* gas-phase reaction SiMe3(NHSiMe3) + HF → SiMe3F + SiMe3(NH2): transition-state theory on ωB97M-V//PBE0-D3(BJ) (remark: not checked against measurements; the barrier from the reactants' complex may be much higher) log10 of the rate per molecule in s⁻¹ at a co-reactant partial pressure of 100 Pa and 200 °C -2.7, log10 of the rate per molecule in s⁻¹ at a co-reactant partial pressure of 100 Pa and 300 °C -1.9, log10 of the rate per molecule in s⁻¹ at a co-reactant partial pressure of 100 Pa and 400 °C -1.4
* wurtzite-type Al0.75Sc0.25N containing Si at 12.5% of cation sites and charge-balancing cation vacancies at 4.17% of cation sites, zero external stress, single Al28Sc12Si6N48 SQS cell, concerted ferroelectric switching via layered hexagonal geometry: LDA (remark: not checked against measurements; includes an atom's hop to another site) polarization reversal barrier 139.6 meV per formula unit, energy offset of the reversed-polarization state from the starting state, without dopant migration 26.0 meV per formula unit, spontaneous polarization Ps (half the switched charge along c) 114.8 μC/cm²
* cleavage of the Si–O bond by the oxygen atom of NH2OH in a Si(OSiH3)F2-OSiH3 cluster representing SiO2 in water, extra explicit waters: 3, etchant: 1 M, mechanism: associative: ωB97M-V/SMD//B3LYP-D4 (remark: this method missed its lab check) ΔE(IM3, adduct) relative to separated reactants -39.9 kJ/mol, ΔEel for separated reactants → Int4 (adduct) -39.7 kJ/mol, relative electronic energy of TS4 (Si–O bond breaking, separated reactants set to zero) -34.1 kJ/mol, electronic energy of the exit-channel complex relative to the separated-reactant asymptote -55.5 kJ/mol
* gas-phase reaction Mo(PhEt)2 → Mo(PhEt) + PhEt, PhEt: ethylbenzene: ωB97M-V//PBE0-D3(BJ) (remark: not checked against measurements; unsure, as CCSD(T) disagrees) BDE_298 341.3 kJ/mol, ΔG (298 K, 1 bar) 278 kJ/mol, ΔG (500 K, 1 bar) 234 kJ/mol, ΔG (700 K, 1 bar) 191 kJ/mol
* α-cristobalite SiO2(101) with 4.9 single silanols per nm², band of the skeletal bend at N bonded to two C and Hf (mixed with the Hf-N stretch of N bonded to two C and Hf; rock of CH3 bonded to N; one mode per cell) at the reacting site after the step O-H* + HfCp(NMe2)3 → O-Hf(C5H5)(NMe2)2* + HNMe2, 1.6 nm² cell: r²SCAN+rVV10 (remark: such values missed their lab check in r2SCAN+rVV10; the product may have lower forms) harm. freq. 498 cm-1, harmonic vibrational frequency upon H-to-D isotopic substitution 438 cm-1
* amorphous mixed oxide of indium, gallium and zinc in the atomic proportions 5:1:6, O atom (neighbours Zn at 1.95 Å (which has 4 O), Zn at 1.97 Å (4 O), Zn at 1.99 Å (4 O), Ga at 2.10 Å (4 O); 2.45 Å from the defect) at interstitial H (charge -1; as H on metal; nearest metals Ga at 1.6 Å, Ga at 2.4 Å, Zn at 2.4 Å, Zn at 2.9 Å and In at 3.2 Å): r2SCAN (remark: not checked against measurements; a learned potential made the glass; usually not the lowest form at this charge; without the cell's charged background, about 0.2 eV higher per unit of positive charge; with the core hole its sign may differ) O 1s binding energy shift in the initial-state approximation, relative to the O mean in the pristine film 0.08 eV, O 1s BE shift (initial state only, same atom, defective minus pristine) -0.70 eV
* beta-silicon nitride [P63/m, #176], C–C defect pair (C_N–C_Si), charge state 0, Cs symmetry: r2SCAN average C–N distance over 3 N neighbors of the defect C atom closest to N 1.549 Å, carbon–carbon bond distance in the defect centre 1.550 Å, total spin magnetic moment 1 Bohr magnetons
* HfCl4 on a Ge(100)-(2×1) slab whose dimer atoms each carry one H, 0.78 intact molecules per nm²: HSE06-D3//r²SCAN+rVV10 (remark: not checked against measurements) energy of adsorption, negative when adsorption is favorable -0.80 eV
* gaseous IrBr⁻, quartet, anion of: iridium monobromide: ωB97X-D3(BJ) (remark: a ground state's spin is unsure) zero-point vibrational energy 0.011 eV, harmonic wave number ν̃_harm 182 cm-1
* OH-terminated amorphous TiO2 (4.1 OH nm⁻²), reaction O-[C6H11]* + MoO2Cl2 → O-MoOCl2(O[C6H11])* at a full inhibitor layer of 3-hexyne (bound by hexyne + H* → C6H11*; 2.7 per nm²), 1.46 nm² supercell: optB88-vdW//r²SCAN+rVV10 (remark: not checked against measurements; one patch of a glass that a learned potential made) adsorbed-product state energy with respect to the isolated reactants -0.57 eV
* S at the Σ13 (431)[-111] symmetric tilt grain boundary in fcc Cu, substituting for Cu, 3.07 solute atoms per nm²: PBEsol + Landauer transport (remark: the same calculation in r2SCAN missed its lab check on pure metals' clean boundaries; may not be converged) ΔγGB (specific resistance change from the clean GB) 0.418 fΩ m², area-normalized resistance 0.559 fΩ m², mean electron reflectivity 39.3 %, Landauer conductance divided by cross-sectional area 0.7028 ×10¹⁵ S/m²
* interstitial N in a stack of monoclinic HfO2(001) sandwiched between TiN(111) electrodes, 1.4 Å from the terminating plane of the electrode at interface 1, density per area 6.3×10¹³ cm⁻²: HSE06 (remark: one site in one model; far spins add noise; not checked against measurements) formation energy with EF at the electrode Fermi level, relative to N2 molecules -3.01 eV
* amorphous InGaZnO4 with a surface OH concentration of 6.9 per nm², reaction O-H* + O-Hf(NEtMe)3* → (O)2Hf(NEtMe)2* + HNEtMe (later ligand exchange; following O-H* + Hf(NEtMe)4 → O-Hf(NEtMe)3* + HNEtMe; the grafted Hf is bonded to two O of the surface), 1.16 nm² surface cell: HSE06-D3(BJ)//r²SCAN+rVV10 (remark: not checked against measurements; one patch of a glass that a learned potential made) ΔE_rxn (separated products, best site found) 1.00 eV
* zinc-blende GeSi, substitutional Pd on the Ge site: DD-RSH-CAM (remark: a further charge may be stable) highest thermodynamically stable charge state 0.00 e
* clean W(110) surface, reaction MoCl5 → MoCl4* + Cl* at a full inhibitor layer of 1,3-diisopropylimidazol-2-ylidene (bound by IiPr → C9H15N2* + ½ H2; 1.3 per nm²), at a gas pressure of 10 Pa, in a 1.48 nm² simulation cell: transition-state theory on r²SCAN+rVV10 (remark: not checked against measurements; an unconfirmed saddle; other bonds change too; the inhibitors move aside, over an unknown barrier; with estimated vibrations) log10 of the net rate per site in s⁻¹ at 250 °C, ignoring competing reactions 4.1, log10 of the net rate per site in s⁻¹ at 400 °C, ignoring competing reactions 4.0, log10 of the net rate per site in s⁻¹ at 550 °C, ignoring competing reactions 3.8
* 3C-SiC [F-43m], interstitial O, in the lowest form on its migration path: PBEsol (remark: depends on the cell's size; not checked against measurements) relaxation volume ΔV_rel of the 0 charge state 9.9 Å3
* the gas-phase dissociative electron attachment e⁻ + Si(OtBu) → Si⁻ + OtBu: PBE0-D3(BJ)//ωB97X-D3(BJ) (remark: not checked against measurements) thermodynamic threshold energy at 0 K 3.03 eV
* CoSi (cobalt monosilicide) [P213, #198], freestanding (100) thin film (t = 1.75 nm), 32 atomic layers, both surfaces Co/Si-terminated and cleaved 0.87 Å above the next Co/Si layer: r2SCAN (remark: magnetic here, unlike the bulk, perhaps spuriously; functionals differ widely on its moments) largest atomic moment, m_max 0.85 Bohr magnetons, min. on-site moment μ_min (negative if antiparallel to μ_max) -0.16 Bohr magnetons, summed site magnetic moments Σm_i per 32-atom cell 3.06 Bohr magnetons
* Si dangling bond (backed by three Si) near the interface of SiO2 on Si(001) under 1.5% biaxial compression, 0.9 Å from interface 2 on the Si side: HSE06 (remark: one site in one model; this method failed its lab check) effective Hubbard correlation energy U of the defect at charge 0 1.02 eV
* CoCp2 adsorbed on Ru(0001), with a quarter layer of O in hcp hollows (2×2), 0.99 intact molecules per nm²: vdW-DF2 (remark: not checked against measurements) energy of adsorption, negative when adsorption is favorable -1.16 eV
* non-crystalline Ga-Zn oxide of metal composition Ga:Zn = 1:5, O atom (bonded to 4 Zn; 2.81 Å from the defect) at an O vacancy holding one H (charge +1; as H on metal; the missing O was bonded to 4 Zn; nearest metals Zn at 1.7 Å, Zn at 2.1 Å, Zn at 2.7 Å, Zn at 2.7 Å and Ga at 3.2 Å): HSE06 on r²SCAN geometries (remark: such values missed their lab check; a learned potential made the glass) C_Q (e²qQ/h) of ¹⁷O 5.09 MHz
* TiCpNCl adsorbed on N/Ti-terminated TiN(100): rev-vdW-DF2 d(Ti–Cl) in the adsorbate 2.38 Å, d(Ti–N) in the adsorbate 1.76 Å
* CHCHCHC* dissociation into CHCHC* + CH* on the silicon-terminated (210) surface of HfSi (b < c < a setting): r²SCAN+rVV10//rev-vdW-DF2 (remark: the same calculation in rev-vdW-DF2 missed its lab check) activation energy (Ea) relative to the adsorbed reactant state 1.42 eV
* dissociative electron capture by gaseous YCl2(NCO) to give YCl(NCO)⁻ and atomic chlorine: r²SCAN-D4//ωB97X-D3(BJ) (remark: not checked against measurements) thermodynamic threshold energy at 0 K 4.07 eV
* gaseous MoOCl, name: chlorooxomolybdenum: ωB97M-V//ωB97X-D3(BJ) (remark: a ground state's spin is unsure) Mo 5s character of the excess-electron orbital in the relaxed anion 53 %, Mo 4d character of the excess-electron orbital in the relaxed anion 38 %, O 2p character of the excess-electron orbital in the relaxed anion 5 %, RMS orbital radius of the additional electron in the relaxed negative ion 1.9 Å
* SiHCl surface species on a Mo5Si3(110) slab with silicon termination: optB88-vdW//rev-vdW-DF2 (remark: the same calculation in rev-vdW-DF2 missed its lab check) formation energy taking SiH4(g), HCl(g) and H2(g) as reference states -1.78 eV
* amorphous mixed oxide of indium, gallium and zinc in the atomic proportions 1:3:6, O atom (bonded to 1 In, 1 Ga and 2 Zn; 3.20 Å from the defect) at an O vacancy (charge 0; the missing O was bonded to 1 In and 2 Zn; nearest metals Zn at 1.6 Å, Zn at 1.7 Å, In at 1.9 Å, Zn at 3.0 Å and Zn at 3.0 Å): LAK on r²SCAN geometries (remark: such values missed their lab check; a learned potential made the glass) C_Q (e²qQ/h) of ¹⁷O -2.11 MHz
* Zr-doped SrTiO3 perovskite (1 Zr replacing Ti per 4 f.u.), (110) film coherently strained to SrRuO3, space group P1, pseudocubic axes with a ≤ b: r²SCAN+rVV10 (remark: not checked against measurements; for one orientation of the dopants; the cell is polar, so this may be a frozen ferroelectric's response; omits the quantum motion that keeps real SrTiO3 non-polar; includes local shifts around the defects) polarization estimated from nominal ionic charges 11.1 μC/cm²
* MgO [Fm-3m], C on O's site, charge -2, Oh symmetry: PBEsol at r²SCAN's lattice ⟨d(C–Mg)⟩ over 6 Mg neighbors of the defect C 2.058 Å
* reaction Co(tmeda)* → Co(CH3N(CH3)CH2CHN(CH3)CH3)* + H* on Si-terminated CoSi2(111), tmeda: tetramethylethylenediamine: rev-vdW-DF2 (remark: this method puts whole depositions too far uphill) reaction energy at infinite separation of the adsorbed species -0.10 eV
* amorphous In-Ga-Zn oxide (In:Ga:Zn = 4:1:1), In atom (bonded to 5 O and 1 H; to 6 O without the defect; 2.29 Å from the defect) at an O vacancy holding two H (charge +2; as one H on metal and a hydroxyl; the missing O was bonded to 2 In, 1 Ga and 1 Zn; nearest metals In at 1.6 Å, Ga at 2.4 Å, In at 2.5 Å, Zn at 2.8 Å and In at 3.7 Å): LAK on r²SCAN geometries (remark: such values missed their lab check, which had only other elements; a learned potential made the glass) nuclear quadrupole interaction constant C_Q(¹¹⁵In) 203 MHz
* Al-W co-doped m-ZrO2 (P21/c), 12.5 cat% Al and 6.25 cat% W, zero stress, one Zr26Al4W2O64 special quasirandom structure (SQS): LDA (remark: not checked against measurements) shortest edge length of the pseudo-cubic unit cell 5.038 Å, length of the middle pseudocubic axis 5.087 Å, longest pseudocubic lattice constant 5.251 Å